First-principles data

KAgH2F4 in I422 by DFT (PBEsol) -> V/N 12 A^3/atom
AlHI in Immm by DFT (PBEsol) -> V/N 24 A^3/atom